Computed values

Compound & System & Functional & Remark & Result \\
\hline
a-Ga-Zn-O (cation ratio Ga:Zn = 1:2) & Zn atom (bonded to 4 O; 3.85 Å from the defect) at an O vacancy with one H 3.9 Å away (charge -1; as H on metal; the missing O was bonded to 4 Zn; the metals nearest to the vacant site are Zn at 1.6 Å, Zn at 1.8 Å, Zn at 1.9 Å, Zn at 2.1 Å and Zn at 2.9 Å) & r²SCAN & not checked against measurements; a learned potential made the glass; it may ionize in a larger cell; metals trap two of the electrons, and in HSE06 such forms are almost never as stable as charge +1; without the cell's charged background, about 0.2 eV higher per unit of positive charge; with the core hole its sign may differ & initial-state Zn 1s binding energy relative to the average for zinc in the defect-free film -0.04 eV; change in the atom's initial-state Zn 1s binding energy on introducing the defect 0.16 eV \\
clean rutile TiO$_2$(110) & ordered monolayer of the sulfonic acid C4H10O3S (R-SO3H → RSO3* + H*, R = butyl, H* on a surface anion), 3.49 molecules per nm², 2 per cell & rev-vdW-DF2 & this kind of calculation missed its lab check; sensitive to the slab's thickness; such changes were mostly too negative & work function shift ΔΦ on coating (vacuum-level step, excluding band bending) -0.61 eV \\
AlN (aluminium nitride) & Si$_\text{Al}$-N$_\text{i}$ pair, charge +1, spin 1/2, about Cs symmetry, nucleus: Al with 5 N at 1.90 to 2.17 Å, 2.17 Å from the atom with the most spin & r2SCAN on HSE06 geometries & the isotropic part lacks core polarization & ²⁷Al Fermi contact coupling A$_{iso}$ -6.67 MHz; b(²⁷Al) = (A$_∥$ − A$_{iso}$)/2 0.41 MHz \\
H$_2$(ads) on (Al,Rh)-terminated RhAl(110) with N(CH$_3$)$_2$(ads) already present at 3.0 nm⁻² & 1.01 nm² cell & RPBE//rev-vdW-DF2 & the same calculation in rev-vdW-DF2 missed its lab check on clean surfaces; it may split as it lands & adsorbate binding energy (negative = attractive) -0.15 eV; adsorption energy difference from the bare surface (positive if weaker) 0.16 eV \\
Si-terminated C49-TiSi$_2$(021) with subsurface interstitial F & axes a < c < b, the most weakly bound atom of an adsorbed layer of 9.8 F atoms/nm² (8 per cell), with the others left on the surface, most stable site 2.37 to 4.73 Å deep & rev-vdW-DF2 & this method missed its lab check on pure metals; the real surface would probably be partly covered by its own adatoms & E$_{rel}$ with respect to F_ads 3.41 eV \\
one excess Ag atom in hydrogenated a-SiN at 20 at.% H & charge 0, mean over cells' lowest sites & DD-PBE0 on r2SCAN geometries & not checked against measurements; the glass is a bond-switching model; the glass settled further in some cells & solution energy relative to a free silver atom -0.15 eV \\
amorphous InGaZnO_x (In/Ga/Zn molar ratio 1/1/4) & O atom (bonded to 1 In and 3 Zn at 1.93 to 2.12 Å), defect-free, quenched sample 5 & LAK on r2SCAN geometries & such values missed their lab check; a learned potential made the glass & ¹⁷O C_Q 3.25 MHz \\
clean Au(111) single-crystal surface & ordered monolayer of the carboxylic acid C11H5F17O2 (R-COOH → RCOO* + ½ H2, R = 1H,1H,2H,2H-perfluorodecyl), 2.75 molecules per nm², 1 per cell & rev-vdW-DF2 & not checked against measurements; without the herringbone reconstruction & per-molecule reaction energy ΔE$_r$ (from the uncoated surface and gaseous reactant, ΔE$_r$ < 0 favorable) -0.31 eV; area-normalized reaction energy with respect to the uncoated substrate and the vapor (negative values favorable) -0.9 eV/nm²; work function of the bare surface 5.47 eV \\
gaseous AsCl(OiPr) & name: chloro(isopropoxo)arsenic & ωB97M-V//ωB97X-D3(BJ) & not checked against measurements & adiabatic electron affinity (AEA) 1.36 eV \\
clean monoclinic ZrO$_2$($\bar{1}$11) & ordered monolayer of the phosphonic acid C11H25O4P (R-PO(OH)2 → RPO3H* + H*, R = 11-hydroxyundecyl, H* on a surface anion), 2.25 molecules per nm², 1 per cell & rev-vdW-DF2 & not checked against measurements; protons moved, so the layer isn't quite the equation's product & per-molecule reaction energy ΔE$_r$ (from the uncoated surface and gaseous reactant, ΔE$_r$ < 0 favorable) -4.13 eV; area-normalized reaction energy with respect to the uncoated substrate and the vapor (negative values favorable) -9.3 eV/nm² \\
wet-etch cleavage of the Si-C bond of SiF$_3$-CH$_2$Cl by F⁻ in water (cluster stand-in for an as-deposited or plasma-exposed low-k film) & 3 further explicit waters, etchant at 1 mol/L, associative path & DLPNO-CCSD(T)/CBS//B3LYP-D4 plus ωB97M-V/SMD solvation & this method missed its lab check; no saddle was found, so a constrained structure stands in for it & free energy of the Si–F bond-forming transition state TS1 relative to the isolated reactants at 25 °C 31.4 kJ mol⁻¹ \\
reaction Mo(N(CH3)2)4(NH2)* + H* → Mo(N(CH3)2)3(NH2)* + HN(CH3)2* on Mo/N-terminated β-Mo2N(001) & - & optB88-vdW//rev-vdW-DF2 & the same calculation in rev-vdW-DF2 missed its lab check & activation energy relative to the separately adsorbed reactants 1.12 eV \\